At the r2SCAN-D4/SMD//B3LYP-D4 level, the cleavage of the Hf–O bond by H2O2 (O–O bond retained) in water for the Hf(OH)2F-OHf(OH)3 cluster model of HfO2 (3 further explicit waters, etchant at 1 mol/L, an alternative to the lowest path found, a path on which the metal first binds the new group) (remark: this method missed its lab check; the metal has fewer neighbors than in many solids, so may react far more easily than its film; the metal may hold too few waters; ωB97M-V's barriers on metals are below measured ones; forms with a further bridge, which can be much lower, were left out) shows an activation free energy at 25 °C (largest rise from the reactants or any earlier minimum) of 63.1 kJ mol⁻¹.

At the optB88-vdW//rev-vdW-DF2 level, the reaction CH3OH* → CH3* + OH* on Ru(10-15) precovered with 1.2 chd per nm² (1.69 nm² cell, chd: 1,3-cyclohexadiene) (remark: not checked against measurements) shows an energy of reaction with all species adsorbed separately of -1.19 eV.

At the binary-encounter-Bethe (BEB) theory on G0W0 levels//ωB97X-D3(BJ) level, gaseous Y(MeCp)2 (name: bis(methylcyclopentadienyl)yttrium) (remark: not checked against measurements) shows a total electron impact ionisation cross-section at 8 eV of 1.86 Å², a total electron impact ionisation cross-section at 10 eV of 3.82 Å², a total electron impact ionisation cross-section at 12 eV of 5.91 Å², a total electron impact ionisation cross-section at 15 eV of 9.96 Å², a total electron impact ionisation cross-section at 20 eV of 17.4 Å² and a total electron impact ionisation cross-section at 30 eV of 27.6 Å².

At the HSE level, the Ti-H pair (Ti(Mg)–H(i)) in magnesium oxide (MgO) (charge 0, spin 1/2, about Cs symmetry, nucleus: H with 1 Ti at 1.62 Å and 3 Mg at 1.84 to 1.88 Å, part of the defect, 1.62 Å from the atom with the most spin) shows a weakest principal component of the ¹H hyperfine interaction of -29.6 MHz, a median-magnitude eigenvalue of A(¹H) of -70.9 MHz and a largest-magnitude principal value of the ¹H hyperfine tensor of -77.3 MHz.

At the r2SCAN on HSE06 geometries level, the Be-Mg pair (BeGa–MgGa) in gallium nitride (GaN) (charge -1, spin 1/2, about C1 symmetry, nucleus: Mg with 4 N at 2.01 to 2.21 Å, part of the defect, 2.21 Å from the atom with the most spin) shows a ²⁵Mg nuclear quadrupole coupling constant of 13.7 MHz and a ∫(ρ↑ − ρ↓) dV over the atom's Voronoi cell of 0.025 electrons.

According to CCSD(T)//ωB97X-D3(BJ), the gas-phase dissociative electron attachment e⁻ + MoCpCl(CO) → MoCpCl⁻ + CO (remark: not checked against measurements; some of this molecule's thresholds have a large triples correction) has a minimum energy thermochemically required for the reaction at 0 K of 0.32 eV.

At the r2SCAN+rVV10 level, the band of the antisymmetric N-H stretch of NH2 bonded to Hf (one mode per cell) at the reacting site before the step N-HfCl2(NH2)* + NH3 → N-HfCl(NH2)2* + HCl (earlier: HfCl4 binds at N-H and loses Cl as HCl, then NH3 replaces the grafted group's Cl with NH2, releasing HCl) on (0001)-oriented β-Si3N4 with 6.0 NH2 and 6.0 NH surface species per nm² (1.5 nm² cell) (remark: not checked against measurements) shows an IR intensity per cell with the field normal to the surface of 0.0 km/mol.

At the GGA-PBEsol level, substitutional Al (on Si) at the (131) twin interface in Strukturbericht C54 TiSi2 (1.37 solute atoms per nm², with a the shortest axis and c the longest) (remark: not checked against measurements) shows a most-stable-site segregation energy, bulk TiSi2 same-site reference, negative when bound of -0.26 eV.

According to rev-vdW-DF2//r2SCAN+rVV10, the etch step F(g) → F (on the site's own Si), with the surface's Si-Si (the named bond) parted (the first reaction of F• near the Si-Si back bond of (*Si)2SiCl2; once the site has reacted with 1 Cl2) on Si(100) 2×1 with both atoms of every dimer bearing one Cl (1.18 nm² cell) (remark: not checked against measurements; includes the strain of a crowded layer) has a reactant adsorption energy before reaction (negative means binding) of -0.90 eV.

According to HSE, S on O's site next to a vacancy of O in monoclinic HfO2 (space group P21/c) (in its lowest form at each charge) (remark: not checked against measurements) has a defect relaxation volume in charge state +2 at E_F = E_VBM of 8.2 Å^3, a charge-state +2 relaxation volume, Fermi level pinned to the conduction band edge of 8.3 Å^3, a dE_f/dε_∥ ((001) biaxial strain, tension positive, charge state +2, E_F = E_VBM) of -145 meV/% and a formation energy change per unit tensile strain under [100] uniaxial stress, q = +2, E_F at the valence band maximum of -52 meV/%.

According to BEEF-vdW on rev-vdW-DF2 geometries, an ordered monolayer of the alcohol C18H38O (R-OH → RO* + ½ H2, R = octadecyl) on uncoated RuAl(110) substrate (5.32 molecules per nm², 2 per cell) (remark: this kind of calculation missed its lab check; r2SCAN+rVV10's magnetism here may be an artefact; such changes were mostly too negative) has a work-function modification Δϕ due to the coating of -2.12 eV.

According to B3LYP-D4/C-PCM, the aqueous cleavage of the Sn-O bond of Sn(OH)3-OSn(OH)3 (a cluster model of SnO2) by HF2⁻ (3 further explicit waters, etchant at 1 mol/L, a path on which the metal first binds the new group) (remark: this method missed its lab check; the metal has fewer neighbors than in many solids, so may react far more easily than its film; the metal may hold too few waters; ωB97M-V's barriers on metals are below measured ones; forms with a further bridge, which can be much lower, were left out) has a G(top) − G(bottom) at 25 °C for the two points that set the ωB97M-V barrier of 55.1 kJ mol⁻¹.

According to HISS, Ge substituting for Zn (GeZn) in zinc selenide (ZnSe) (net spin 0 μB at charge +2 and 1 μB at charge +1) (remark: such values missed their lab check) has a vertical emission energy for radiative electron capture at charge state +2 of 0.79 eV, an E_opt (vertical), electron photoionization to the conduction band from charge +1 of 2.08 eV, a vertical emission energy for radiative hole capture at charge state +1 of 0.78 eV and a Franck-Condon photoionization energy for hole release from charge +2 of 2.08 eV.

At the PBEsol + non-self-consistent spin-orbit coupling on rescaled r2SCAN geometries level, a freestanding (100) thin film (t = 1.5 nm) of cubic triniobium aluminide (Nb3Al) (space group Pm-3n) (11 atomic layers, both faces Al/Nb-terminated, 300 K, current along the more conductive in-plane <100> axis) (remark: not checked against measurements; functionals differ widely on its moments) shows a width-normalised Sharvin conductance G_Sh/W of 7.50 G₀/nm, an area-normalized ballistic conductance of 0.392 ×10¹⁵ S/m², a ballistic G/A as a fraction of the bulk value of 0.433 and an electrical conductivity normalized to the bulk value for the same constant relaxation time of 0.239.

According to optB88-vdW//rev-vdW-DF2, the reaction Si3H8* → SiH3SiH2SiH2* + H* on Co/Si-terminated CoSi(100) precovered with 1.9 (EtCp) per nm² (1.56 nm² cell) (remark: the same calculation in rev-vdW-DF2 missed its lab check on clean surfaces' barriers; it may split as it lands; the barrier may be too low, as DFT didn't follow the whole path) has an activation energy (E_a) relative to the adsorbed reactant state of 0.48 eV.

According to HSE06 ΔSCF, an O atom (bonded to 3 Hf at 2.00 to 2.21 Å; 1.8 Å from the defect's centre; 1.8 Å into the amorphous HfO2 from the interface) at an O vacancy (charge +2; 1.8 Å into the amorphous HfO2 from the interface) in a stack of amorphous HfO2 on amorphous InGaZnO4 (remark: atoms' shifts narrowly missed their lab check; one small model of the interface) has an O 1s core-electron binding energy shift (ΔCEBE), zeroed at the interior average of the amorphous HfO2 film without the defect of 1.07 eV.